Computed values

| compound | space group | case | method | remark | result |
|---|---|---|---|---|---|
| YAl3N4 | Cm, #8 | substitutional Re on the Al site, ordered compound, not a random alloy, Wyckoff site 2a, 4 × N at d_avg = 1.96 Å | r²SCAN | - | nearest-neighbour Re–N distance, charge state -2 2.02 Å; Re off-site displacement, q = -2 0.69 Å |
| wurtzite AlN | P63mc | Li on Al's site next to O on N's site, charge 0, spin 1/2, about Cs symmetry, nucleus: N with 4 Al at 1.89 to 1.91 Å, 2.89 Å from the atom with the most spin, mean of 2 alike | HSE06 | - | ¹⁴N A-tensor eigenvalue of smallest magnitude 0.90 MHz; ¹⁴N A-tensor eigenvalue of intermediate magnitude 0.94 MHz; principal ¹⁴N hyperfine coupling constant of largest magnitude 8.50 MHz; core contribution to A_iso(¹⁴N) -2.35 MHz |
| SiCl4* → SiCl3* + Cl* on Co/Si-terminated CoSi(100) with 3.4 preadsorbed PF3 per nm² | - | in-plane cell area 1.17 nm² | rev-vdW-DF2 | DFT didn't follow the whole path | dTS(Si-Cl), breaking bond 2.19 Å; ν‡ (magnitude of the imaginary frequency, fixed slab) 107 cm-1; transition-state net Bader charge of the adsorbate -0.10 e; ΔE_ZPE‡ for the forward reaction -0.01 eV |
| W | Pm-3n, #223 | A15 structure, (001)[110] shear, all other stress components relaxed | r²SCAN | - | strain energy at 21% shear strain 225.3 meV per atom; strain energy at 24.5% shear strain 298.5 meV per atom |
| zincblende Si0.5Ge0.5 | - | F–Sn defect pair (F_i–Sn_Ge), an ordered alloy, charge +1, C1 but nearly Cs symmetry, local vibrational mode: the 3rd highest of 5 found about its light atoms, mostly of atoms other than the defect's F | r²SCAN | the defect has a further local mode, which wasn't calculated | change in harmonic wavenumber when one silicon-28 atom 1.68 Å from the defect's fluorine is replaced by silicon-30 -5.4 cm-1 |
| the transition state of the gas-phase protolysis Hf(OH)2I2 + H2O → Hf(OH)3I + HI | - | singlet path | ωB97X-D3(BJ) | - | magnitude of the imaginary vibrational frequency 362 cm-1; sum of Hirshfeld charges on the atoms of the first reactant 0.06 e |
| surface reaction SiH3N(CH3)2* → SiH2N(CH3)2* + H* over IrSi(011), Si-terminated, axes b < a < c, with a preadsorbed Cl density of 7.6 per nm² | - | in-plane cell area 1.57 nm² | harmonic transition-state theory on RPBE//rev-vdW-DF2 | it may split as it lands; the layer rearranges into a higher form than its reference, and a lower one may exist; may be too fast, as any rise to the separated fragments isn't counted; the reactant is unbound in this method, so this means little | log10(kf/s⁻¹) at 200 °C -12.5; log10(kf/s⁻¹) at 300 °C -8.7; log10(kf/s⁻¹) at 400 °C -6.0 |
| 4H-SiC | P6_3mc, #186 | Be–Be defect pair (Be_Si–Be_Si), 4H polytype, charge -1, spin 1/2, on the hexagonal site of Si and the hexagonal site of Si, about C1 symmetry, nucleus: Si with 4 C at 1.86 to 1.90 Å, 1.86 Å from the atom with the most spin | DD-PBE0 on HSE06 geometries | - | Voronoi atomic spin population ρ 0.005 electrons |
| adsorbate-free Mo(110) | - | band of the symmetric C-H stretch of CH3 bonded to In (one mode per cell) at the reacting site after the step InMe3 → InMe2* + Me*, in-plane cell area of 1.1 nm² | r2SCAN+rVV10 | not checked against measurements; the product may have lower forms | integrated IR absorption intensity per cell, polarised along the surface normal 8.8 km/mol |
| Ni3Si | Pm-3m, #221 | Ru solute, chemical-potential range limited by precipitation of the pure elements or by vacancies forming spontaneously, without other compounds as competing phases | RPBE on r2SCAN geometries | not checked against measurements; this route is in doubt | activation energy for interstitial diffusion at equilibrium under Ni-rich conditions, referenced to the most stable site 4.01 eV; activation energy for interstitial diffusion at equilibrium under Si-rich conditions, referenced to the most stable site 4.58 eV |
| polar orthorhombic (Pca21) ZrO2 with Ba on 3.12% of the cation sites and Ta on 6.25% of the cation sites | - | stress-free, one quasi-random Zr29Ta2BaO64 cell, uniform polarization reversal with oxygen crossing the cation planes, through Pbcm | LDA | the same calculation in r2SCAN+rVV10 missed its lab check; real films switch at far lower fields | ideal coercive field from the steepest point of the switching energy profile, forward 15.5 MV/cm; intrinsic coercive field from max. dE/dP along the path, backward switching 15.2 MV/cm |
| the aqueous cleavage of the Si-N bond of Si(OH)2F-NHSiH3 (a cluster model of silicon nitride) by HF with H3PO4 | - | 3 further explicit waters, etchant at 1 mol/L, its parts already together, associative path | ωB97M-V/C-PCM//B3LYP-D4 | this method missed its lab check; the change with temperature is unreliable; ωB97M-V's Si-N barriers are far below those from measured etch rates | log10 of the pseudo-first-order Eyring rate constant per bond in s⁻¹ at 80 °C and 1 mol/L preassociated etchant 2.5; log10 of the pseudo-first-order Eyring rate constant per bond in s⁻¹ at 160 °C and 1 mol/L preassociated etchant 2.2 |